Task: estimate the RPA+rSE@PBEsol//r2SCAN+rVV10 result for AlCl3 adsorbed on fluorinated bixbyite Y2O3(111) with 3.1 bridging F per nm² (molecularly adsorbed at 0.52 per nm²) (remark: not checked against measurements; counts from the monomer, though the vapour can be largely dimers).
Answer: binding energy to the surface (negative if bound) -3.46 eV

Task: estimate the rev-vdW-DF2 result for clean c-TaN(100) substrate, distorted, after NO adsorption (molecularly adsorbed at 0.65 per nm²) (remark: the same calculation in r2SCAN+rVV10 missed its lab check; the thin slab distorts; the surface is metastable, as it has a lower form; a bond of the surface opens).
Answer: binding energy to the surface (negative if bound) -3.03 eV

Q: What does ωB97M-V//r2SCAN+rVV10 give for BF3 on the fully Si–CH3 terminated Si(111) surface (molecularly adsorbed at 0.87 per nm²) (remark: not checked against measurements; at best metastable, as a reacted form is lower in r2SCAN+rVV10)?
A: The binding energy to the surface (negative if bound) is -0.21 eV.

Q: What does rev-vdW-DF2 give for H2 adsorbed on Rh(111) precovered with 2.5 (EtCp) per nm² (1.57 nm² cell) (remark: this method missed its lab check on clean surfaces; an adsorbed state may be short-lived; it may split as it lands)?
A: The ΔE_ads (negative for stable adsorption) is -0.05 eV.

Q: What does ωB97M-V//r2SCAN+rVV10 give for (3-dimethylaminopropyl)dimethylindium adsorbed on bare wurtzite ZnO(10-10) (molecularly adsorbed at 0.75 per nm²) (remark: not checked against measurements; partly dissociated, with a bond stretched by over 18%)?
A: The binding energy to the surface (negative if bound) is -2.40 eV.

Task: estimate the r2SCAN+rVV10 result for CO/TiN(100), clean surface (molecularly adsorbed at 0.86 per nm²) (remark: this method missed its lab check; the program warned about an electronic state).
Answer: binding energy to the surface (negative if bound) -0.94 eV

Q: What does RPBE//rev-vdW-DF2 give for Ni(iPr-dad)2 adsorbed on Ni-terminated δ-Ni2Si(100) (axes b < a < c) (iPr-dad: 1,4-diisopropyl-1,4-diazabutadiene) (remark: the same calculation in rev-vdW-DF2 missed its lab check)?
A: The ΔE_ads (negative for stable adsorption) is 0.31 eV and the formation energy relative to Ni(s), CH4(g), NH3(g) and H2(g) is 19.81 eV.

Task: estimate the rev-vdW-DF2//r2SCAN+rVV10 result for H2S on a-SiO2 with 2.1 OSiMe3 and 2.1 OH per nm² (molecularly adsorbed at 0.69 per nm²) (remark: not checked against measurements; one small patch, and a learned potential made the glass; the surface is metastable, as it has a lower form).
Answer: binding energy to the surface (negative if bound) -0.33 eV